DFT results

- Au single atom on free-standing graphene with a V_C defect whose 3 nearest-neighbour atoms are substituted by N: RPBE on r2SCAN+rVV10 geometries (remark: not checked against measurements) through-sheet diffusion barrier from where the atom lands 3.43 eV
- one Au atom on a perfect, vacancy-free 1T-HfSe2 ML sheet (freestanding): RPBE on r2SCAN+rVV10 geometries (remark: not checked against measurements) through-sheet diffusion barrier from where the atom lands 1.65 eV, through-sheet diffusion barrier from the deepest site 1.67 eV
- one Fe atom on free-standing monolayer 1T-HfS2 with one S vacancy in the upper face: rev-vdW-DF2 on r2SCAN+rVV10 geometries (remark: not checked against measurements; assumes that the spin changes freely) activation energy for passing through the sheet from above, starting from the landing site 1.35 eV, crossing barrier from the lower face to the upper face, with the landed adatom as initial state 1.76 eV
- one W atom on freestanding single-layer graphene hosting a DV(555-777) defect: RPBE on r2SCAN+rVV10 geometries (remark: not checked against measurements; assumes that the spin changes freely) through-sheet diffusion barrier from where the atom lands 2.67 eV